Calculated properties

* clean Cu(111) surface, surface Cu atom (bonded to 9 Cu, and to As of the adsorbate; 0.1 Å above the adsorbate-free surface's top heavy atom) beside intact adsorbed AsMe3, adsorbed at a surface density of 1.14 × 10¹⁴ per cm²: r²SCAN ΔSCF on r²SCAN+rVV10 geometries (remark: its lab check passed, but had no case like this) EB(Cu 2p3/2) (EF = 0, calibrated to one experimental line) 933.01 eV, Cu 2p3/2 core-level shift with respect to the substrate line 0.20 eV, initial-state term of ΔEB(Cu 2p3/2) relative to the substrate line 0.34 eV, ΔBE_final(Cu 2p3/2) vs. substrate peak -0.14 eV
* bare Cu2O(111), surface Cu atom (bonded to O; 1.1 Å below the adsorbate-free surface's top heavy atom; one of 4 alike) beside reacted 1,3-dimethylimidazol-2-ylidene (turned into C5H8N2O (with O from the slab, with no bond to the surface)), coverage 0.81 per nm²: r²SCAN ΔSCF on r²SCAN+rVV10 geometries (remark: its lab check passed, but had no case like this; another termination may be more stable; the surface is metastable, as it has a lower form; includes a rearrangement of the slab; its calibration, in a metal, may not carry over; other products may be lower; less sure for a transition metal in a compound) Cu 2p3/2 BE (vs. E_vac of the adsorbate-free surface, one-point calibration to experiment) 937.57 eV